First-principles data

| Compound | System | Theory | Mean Bader charge of the Cl bonded to it (before the kick) [e] | Mean Bader charge of the Hf bonded to it (before the kick) [e] | Mean Bader charge of the O bonded to it (before the kick) [e] |
|---|---|---|---|---|---|
| chlorinated monoclinic-phase HfO2(-111), 2.3 nm⁻² terminal Cl plus 6.9 nm⁻² bridging Cl | recoil ejection of HfCl from the surface, outward-normal kick to the whole HfCl group incl. shared ligands, 6 Hf-O, 1 Hf-Cl and 1 Cl-Hf bonds to the surface, Hf 2.88 Å below the highest atom, 1.31 nm² cell, 0 K | r²SCAN | -0.65 | 2.54 | -1.30 |